First-principles data

I-42d CuPN2 (110)/Pmn21 Cu2CdSiSe4 (010) by r²SCAN+rVV10 with HSE06 band edges => band offset VBM(CuPN2) − VBM(Cu2CdSiSe4) -0.421 eV, band offset CBM(CuPN2) − CBM(Cu2CdSiSe4) 1.29 eV
Pnma LaBO3 (011)/P42/mnm ZnF2 (101) by r²SCAN+rVV10 with HSE06 band edges => band offset VBM(LaBO3) − VBM(ZnF2) 3.05 eV, band offset CBM(LaBO3) − CBM(ZnF2) 3.63 eV
Fddd RuGa2 (001)/Pnma BaBr2 (001), fit 2 by r²SCAN+rVV10 with HSE06 band edges => band offset VBM(RuGa2) − VBM(BaBr2) 3.56 eV, band offset CBM(RuGa2) − CBM(BaBr2) -1.04 eV
I4/mmm Cs2HgO2 (001)/F-43m AlP (100) by r²SCAN+rVV10 with HSE06 band edges => band offset VBM(Cs2HgO2) − VBM(AlP) 1.26 eV, band offset CBM(Cs2HgO2) − CBM(AlP) 2.40 eV
R-3m RbTbSe2 (0001)/I-42d CuInSe2 (110) by r²SCAN+rVV10 with HSE06 band edges (remark: 4f levels left out) => band offset VBM(RbTbSe2) − VBM(CuInSe2) 1.04 eV, band offset CBM(RbTbSe2) − CBM(CuInSe2) 2.84 eV
I4/mmm Ba2SnO4(001) on P-3m1 Ge2As2Te5(0001) by r²SCAN+rVV10 with HSE06 band edges => band offset VBM(Ba2SnO4) − VBM(Ge2As2Te5) -0.856 eV, band offset CBM(Ba2SnO4) − CBM(Ge2As2Te5) 3.11 eV
Pnma SrZrO3 (010)/Pm-3m BaSnO3 (100) by r²SCAN+rVV10 with HSE06 band edges => band offset VBM(SrZrO3) − VBM(BaSnO3) 0.0641 eV, band offset CBM(SrZrO3) − CBM(BaSnO3) 2.78 eV
I4/mmm La2O2Te(101) on P21/m HfSe3(101), fit 2 by r²SCAN+rVV10 with HSE06 band edges => band offset VBM(La2O2Te) − VBM(HfSe3) -0.193 eV, band offset CBM(La2O2Te) − CBM(HfSe3) 1.60 eV